Simulation summary

| Compound | Symmetry | System | Method | κL along c at room temperature (r2SCAN+U, phonon BTE) [W m⁻¹ K⁻¹] |
|---|---|---|---|---|
| As1 La1 O6 Ti1 | No. 182 | temperature: 300 | r²SCAN+U | 7.45 |